Simulation summary

formula, system, theory, remark, result
amorphous In-Ga-Zn oxide (In:Ga:Zn = 3:2:1), "O atom (bonded to 2 Ga and 1 Zn; to 1 In, 2 Ga and 1 Zn without the defect; 2.39 Å from the defect) at an O vacancy holding one H (charge +1; as H on metal; the missing O was bonded to 2 In and 2 Ga; nearest metals Ga at 2.1 Å, In at 2.2 Å, In at 2.2 Å, Ga at 2.4 Å and In at 3.5 Å)", HSE06 on r2SCAN geometries, such values missed their lab check; a learned potential made the glass, ¹⁷O NMR quadrupolar coupling parameter C_Q 4.00 MHz
"gallium zinc oxide (amorphous, 1 Ga per 2 Zn)", "O atom (bonded to 1 Ga and 2 Zn; 3.55 Å from the defect) at an O vacancy holding one H (charge +1; as H on metal; the missing O was bonded to 2 Ga and 2 Zn; nearest metals Ga at 1.7 Å, Zn at 2.5 Å, Zn at 2.7 Å, Zn at 3.4 Å and Ga at 3.6 Å)", r²SCAN, such values missed their lab check; a learned potential made the glass; includes a lasting rearrangement of the glass, ¹⁷O NMR quadrupolar coupling parameter C_Q 5.49 MHz; electric field gradient asymmetry parameter 0.37
amorphous phase of In-Ga-Zn-O with 3:1:2 cation stoichiometry, "O atom (bonded to 1 In, 1 Ga and 2 Zn; 3.49 Å from the defect) at interstitial H (charge -1; as H on metal; nearest metals Ga at 1.6 Å, In at 2.2 Å, Zn at 3.2 Å, Zn at 3.3 Å and Zn at 3.3 Å)", HSE06 on r2SCAN geometries, such values missed their lab check; a learned potential made the glass; usually not the lowest form at this charge, ¹⁷O NMR quadrupolar coupling parameter C_Q 2.77 MHz
amorphous phase of In-Ga-Zn-O with 5:1:3 cation stoichiometry, "O atom (bonded to 2 In and 1 Zn; to 2 In and 2 Zn without the defect; 2.80 Å from the defect) at an O vacancy holding one H (charge +1; as H on metal; the missing O was bonded to 3 In and 1 Zn; nearest metals Zn at 1.8 Å, In at 2.2 Å, In at 2.3 Å, In at 2.5 Å and In at 3.6 Å)", LAK on r2SCAN geometries, such values missed their lab check; a learned potential made the glass, ¹⁷O NMR quadrupolar coupling parameter C_Q 4.63 MHz
amorphous phase of In-Ga-Zn-O with 1:3:6 cation stoichiometry, "O atom (bonded to 1 Ga and 3 Zn; to 1 Ga and 2 Zn without the defect; 2.55 Å from the defect) at interstitial H (charge -1; as H on metal; nearest metals Zn at 1.7 Å, Zn at 1.7 Å, Zn at 2.9 Å, Ga at 3.0 Å and Zn at 3.3 Å)", r²SCAN, "such values missed their lab check; a learned potential made the glass; usually not the lowest form at this charge; includes a lasting rearrangement of the glass; the sign means little, as η is near 1", ¹⁷O NMR quadrupolar coupling parameter C_Q 2.45 MHz; electric field gradient asymmetry parameter 0.95
"a-InGaZnO4 (low density, 5.53 g/cc)", "O atom (bonded to 2 In, 1 Ga and 1 Zn; 3.82 Å from the defect) at interstitial H (charge -1; as H on metal; nearest metals Ga at 1.6 Å, In at 2.5 Å, In at 2.5 Å, Zn at 2.6 Å and Ga at 2.6 Å)", LAK on r2SCAN geometries, such values missed their lab check; a learned potential made the glass; usually not the lowest form at this charge, ¹⁷O NMR quadrupolar coupling parameter C_Q -2.67 MHz
amorphous phase of In-Ga-Zn-O with 10:1:1 cation stoichiometry, "O atom (bonded to 2 In and 1 Ga; 2.70 Å from the defect) at interstitial H (charge +1; as a hydroxyl; nearest metals In at 2.6 Å, In at 2.7 Å, In at 2.7 Å, Ga at 2.9 Å and In at 3.0 Å)", LAK on r2SCAN geometries, such values missed their lab check; a learned potential made the glass, ¹⁷O NMR quadrupolar coupling parameter C_Q 6.09 MHz
"indium zinc oxide (amorphous, 1 In per 1 Zn)", "O atom (bonded to 2 In and 2 Zn at 2.01 to 2.31 Å), quenched structure 3, no defects", r2SCAN with semicore states, such values missed their lab check; a learned potential made the glass, ¹⁷O NMR quadrupolar coupling parameter C_Q -1.75 MHz